Computed values

Within r2SCAN+SOC, a neutral germanium antisite on the tin site (GeSn) (site 4 of 5) in Sn<sub>5</sub>Ge<sub>2</sub>Si<sub>5</sub> (P3m1, No. 156) (36-atom simulation cell) is found to have a density of states within about 0.4 eV of the Fermi energy of 0.067 states/eV per atom.
The neutral yttrium vacancy (VY) in YCu<sub>3</sub>Ga<sub>2</sub> (Cmmm, No. 65) (36-atom simulation cell) was studied in BEEF-vdW, where its density of states within about 0.4 eV of the Fermi energy equals 0.398 states/eV per atom.
Zn substituting for In in InGa2BAs4 (R3m) (1 in 4) was studied in HSE06, where its density of states within about 0.4 eV of the Fermi energy equals 0.084 states/eV per atom.
Within PBEsol, Ca<sub>8</sub>PdAu<sub>5</sub>Zn<sub>2</sub> (Fmm2, No. 42) is found to have a density of states within about 0.4 eV of the Fermi energy of 0.548 states/eV per atom and an energy relative to the composition-weighted average of Ca<sub>4</sub>Au<sub>3</sub>Zn and Ca<sub>4</sub>Pd<sub>3</sub>Zn in their Pmm2 forms of -0.193 meV/atom.
Within HSE06, the neutral silver vacancy (VAg) in Y<sub>3</sub>Ag<sub>2</sub>Al (P-3m1, No. 164) (36-atom simulation cell) is found to have a density of states within about 0.4 eV of the Fermi energy of 0.584 states/eV per atom.
Titanium at the iridium position (TiIr) in pyrite IrO<sub>2</sub> (1 out of 16) was studied in PBEsol, where its density of states within about 0.4 eV of the Fermi energy equals 0.559 states/eV per atom.
Within LDA, IrSn (P-3m1) is found to have a density of states within about 0.4 eV of the Fermi energy of 0.436 states/eV per atom.
Within TASK, the neutral iron vacancy (Vac<sub>Fe</sub>) in V<sub>6</sub>MoFe (Pm-3, No. 200) (32-atom simulation cell) is found to have a density of states within about 0.4 eV of the Fermi energy of 1.085 states/eV per atom.
SnZnGe2O6 (R3) was studied in MS-B86bl, where its density of states within about 0.4 eV of the Fermi energy equals 0.119 states/eV per atom.
Within vdW-DF2, germanium at the thallium position (GeTl) in TlCoF<sub>6</sub> (R-3, No. 148) (1 out of 4) (remark: doubtful: the run may have ended in a false, metastable or unconverged electronic or spin state) is found to have a density of states within about 0.4 eV of the Fermi energy of 0.590 states/eV per atom, a near-E<sub>F</sub> spin polarization of -37.81 %, a total spin moment per cell of 11.49 μB and a max. atomic spin moment m<sub>s</sub> of 2.565 μB.
Rh<sub>16</sub>PbGe<sub>11</sub>Si<sub>4</sub> (Cm, No. 8) was studied in TM, where its density of states within about 0.4 eV of the Fermi energy equals 0.441 states/eV per atom.
Carbon at the boron position (CB) in Ba<sub>2</sub>Pd<sub>6</sub>BAs (R-3m, No. 166) (1 out of 4) was studied in PBEsol, where its density of states within about 0.4 eV of the Fermi energy equals 0.496 states/eV per atom.
Within r2SCAN+rVV10, FeCo<sub>2</sub>S<sub>4</sub> (I4<sub>1</sub>/amd, No. 141) is found to have a density of states within about 0.4 eV of the Fermi energy of 0.735 states/eV per atom.
A substitutional gallium impurity (GaTi) in hcp Ti (x_Ga = 3.12%) was studied in HSE06, where its density of states within about 0.4 eV of the Fermi energy equals 0.673 states/eV per atom.
Nickel at the aluminum position (NiAl) in MoRu<sub>3</sub>Al<sub>2</sub> (P4/mmm, No. 123) (1 out of 8) was studied in r2SCAN, where its density of states within about 0.4 eV of the Fermi energy equals 0.688 states/eV per atom.
Within r2SCAN+D3(BJ), the neutral aluminum vacancy (VAl) in Ti<sub>3</sub>Pd<sub>2</sub>Al<sub>2</sub> (R-3m, No. 166) (28-atom simulation cell) (remark: doubtful) is found to have a density of states within about 0.4 eV of the Fermi energy of 0.716 states/eV per atom, a near-E<sub>F</sub> spin polarization of 15.68 %, a total spin moment per cell of 6.868 μB and a max. atomic spin moment m<sub>s</sub> of 0.816 μB.
Within PBEsol, the neutral germanium vacancy (VGe) in BaMg<sub>2</sub>AgGe (I4mm, No. 107) (25-atom simulation cell) is found to have a density of states within about 0.4 eV of the Fermi energy of 0.487 states/eV per atom.
LuCo3B2 (P6/mmm) was studied in optB88-vdW, where its density of states within about 0.4 eV of the Fermi energy equals 0.601 states/eV per atom.
Within r2SCAN+SOC, lithium at the gallium position (LiGa) in HfNiGa (P-62m, No. 189) (1 out of 9) is found to have a density of states within about 0.4 eV of the Fermi energy of 0.435 states/eV per atom.
Within r2SCAN, bismuth at the tellurium position (BiTe) in 1T-NbTe<sub>2</sub> (P-3m1, No. 164) (x_Bi = 25%) is found to have a density of states within about 0.4 eV of the Fermi energy of 0.638 states/eV per atom.
Se substituting for As (site 3 of 3) in Al5BN3As3 (P3m1) (1 in 12) was studied in LDA, where its density of states within about 0.4 eV of the Fermi energy equals 0.126 states/eV per atom.
Ti<sub>9</sub>TaPd<sub>17</sub> (I4mm, No. 107) was studied in PBEsol, where its density of states within about 0.4 eV of the Fermi energy equals 0.736 states/eV per atom.
Within PBEsol, the neutral phosphorus vacancy (VP) (6-fold site) in Sc<sub>3</sub>Ni<sub>4</sub>P<sub>4</sub> (C2/m, No. 12) (33-atom simulation cell) is found to have a density of states within about 0.4 eV of the Fermi energy of 0.408 states/eV per atom.
Within PBEsol, Pd<sub>3</sub>CuGa<sub>2</sub> (C2/c, No. 15) is found to have a density of states within about 0.4 eV of the Fermi energy of 0.266 states/eV per atom.
A neutral Zn-on-Pd antisite in Ti2PdCu2Zn2 (R-3m) (28-atom cell) was studied in PBEsol, where its density of states within about 0.4 eV of the Fermi energy equals 0.558 states/eV per atom, its near-E<sub>F</sub> spin polarization equals -1.38 %, its total spin moment per cell equals 4.217 μB and its max. atomic spin moment m<sub>s</sub> equals 0.448 μB.
Tungsten at the zirconium position (WZr) (site 1 of 2) in ZrCo<sub>3</sub>B<sub>2</sub> (R-3m, No. 166) (1 out of 6) was studied in optB88-vdW, where its density of states within about 0.4 eV of the Fermi energy equals 0.517 states/eV per atom.
Mg<sub>2</sub>Ag<sub>5</sub>Cu (Pbam, No. 55) was studied in HSE06, where its density of states within about 0.4 eV of the Fermi energy equals 0.241 states/eV per atom.
Within r2SCAN+rVV10, Ta<sub>3</sub>WSeTe<sub>7</sub> (Cm, No. 8) (remark: doubtful: the cell's symmetry or starting geometry may have kept it from a lower structure) is found to have a density of states within about 0.4 eV of the Fermi energy of 0.540 states/eV per atom.
Ta7Ir6 (R-3m) was studied in mBEEF, where its density of states within about 0.4 eV of the Fermi energy equals 0.795 states/eV per atom.
Within HSE06, antimony at the vanadium position (Sb<sub>V</sub>) in VMoN<sub>2</sub> (P-6m2, No. 187) (1 out of 9) is found to have a density of states within about 0.4 eV of the Fermi energy of 0.349 states/eV per atom.
The neutral manganese vacancy (VMn) (next to 2 Co, 9 Ni and 1 Pt) in Mn<sub>3</sub>Co<sub>2</sub>Pt<sub>2</sub>Ni<sub>5</sub> (Pm, No. 6) (24-atom simulation cell) was studied in PBEsol, where its density of states within about 0.4 eV of the Fermi energy equals 1.400 states/eV per atom, its near-E<sub>F</sub> spin polarization equals -0.39 %, its total spin moment per cell equals 25.96 μB and its max. atomic spin moment m<sub>s</sub> equals 2.931 μB.
Ti substituting for Zr in 1T-ZrTe2 (P-3m1) (11.1% Ti) was studied in SCAN, where its density of states within about 0.4 eV of the Fermi energy equals 0.285 states/eV per atom.